DFT results

BiSbSeTe2 in R3m, freestanding sheet, 1L nanosheet
functional: PBE+D3(BJ)
mean nearest-neighbour distance: 2.970 Å
vertical distance between the top and bottom atoms: 7.358 Å
unit cell dimension a: 4.213 Å

gamma-titanium aluminide
functional: DFT (r2SCAN)
V/N: 16 A^3/atom